DFT results

- Ag2Al3CuMo2 [P4mm, tetragonal]: r2SCAN density ρ 7.563 g/cm³, mean nearest-neighbour (NN) spacing 2.688 Å, a 3.812 Å, unit-cell edge length c 8.344 Å, mean separation ⟨d⟩ between molybdenum and its 12 closest neighbors 2.783 Å
- As2Ga3In3Sb4 [C222, orthorhombic], periodic 2/2 multilayer: r2SCAN density ρ 6.875 g/cm³, mean nearest-neighbour (NN) spacing 2.792 Å, a 3.135 Å, cell length b 23.34 Å, unit-cell edge length c 15.72 Å, mean separation ⟨d⟩ between gallium and its 6 closest neighbors 2.902 Å
- AlNb2W [P4/mmm, tetragonal]: r2SCAN density ρ 9.754 g/cm³, mean nearest-neighbour (NN) spacing 2.798 Å, a 3.336 Å, unit-cell edge length c 6.068 Å, mean separation ⟨d⟩ between niobium and its 14 closest neighbors 2.989 Å
- Ni3C [P6322]: PBEsol density ρ 8.243 g/cm³, mean nearest-neighbour (NN) spacing 1.867 Å, a 4.523 Å, unit-cell edge length c 4.277 Å, mean separation ⟨d⟩ between nickel and its 2 closest neighbors 1.867 Å [measured: Ni3C (R-3c): density 7.8 g/cm³]
- NbVCr4 [Pmma], 2 + 2 superlattice: r2SCAN density ρ 7.503 g/cm³, mean nearest-neighbour (NN) spacing 2.497 Å, a 4.798 Å, cell length b 4.783 Å, unit-cell edge length c 6.785 Å, mean separation ⟨d⟩ between niobium and its 16 closest neighbors 2.859 Å
- Hf4Ir3Rh3 [Cmme], 2 + 2 superlattice: r2SCAN density ρ 15.90 g/cm³, mean nearest-neighbour (NN) spacing 2.695 Å, a 4.668 Å, cell length b 15.34 Å, unit-cell edge length c 9.336 Å, mean separation ⟨d⟩ between rhodium and its 14 closest neighbors 2.980 Å
- AgAu8PdSr2 [P-6m2, hexagonal], periodic 1/1 multilayer: r2SCAN density ρ 12.95 g/cm³, mean nearest-neighbour (NN) spacing 2.878 Å
- Au2Ba2In [Immm, orthorhombic]: r2SCAN density ρ 8.424 g/cm³, mean nearest-neighbour (NN) spacing 3.172 Å, a 4.727 Å, cell length b 6.708 Å, unit-cell edge length c 9.741 Å, mean separation ⟨d⟩ between gold and its 10 closest neighbors 3.329 Å